First-principles data

We ran HSE06 on the orthorhombic Eu1 Ir1 Sn2 (001) surface (Cmcm) (11.2 Å thick film) (remark: doubtful: it includes the strain energy of another functional's geometry) and found that its surface energy is 1.00 J m⁻².